Crystal; Symmetry; System; Method; Remark; Result
FeYSi; P4/nmm, tetragonal; -; RPBE; -; D(E) averaged from about 0.2 eV below to about 0.2 eV above E_F 0.968 states/eV per atom
indium(III) sulfide; R3̄c, rhombohedral; -; PET-MAD-S 1.6 (machine-learned potential); -; energy per atom referenced to the I41/amd structure 27.48 meV per atom
MgCdC12; P6/mmm; -; PET-MAD-S 1.6 (machine-learned potential); -; volume 11.8 Å^3/atom
AlV₄InO₈; C2/m, monoclinic; -; PBE+U; -; volume 11.4 Å^3/atom
VCoSi₂; P4/mmm, tetragonal; -; PBE; -; "lattice parameter a 3.802 Å; c lattice constant 3.268 Å; density 5.837 g/cm3; average nearest-neighbor distance 2.507 Å"
CdMgZn2Se4; P-42m; +2.4% biaxial strain in the (110) plane; PBE; doubtful; ε(0) 10.7
TiSi₂O₆; C222, orthorhombic; -1.2% biaxial strain in the (100) plane; PBE; -; calculated E_g 4.37 eV
GaIn₃TeSe₃; P3m1, trigonal; -; LDA; doubtful: it includes the strain energy of another functional's geometry; E_form -0.43 eV atom⁻¹